First-principles data

Compound, Space group, Functional, Result
ScTi2VO6, P1, r²SCAN+U, splitting between the top valence band and the next same-spin band 0.12 eV
Fe2AsS3, Pm, r2SCAN meta-GGA, largest on-site spin moment (sphere-integrated) 1.00 μB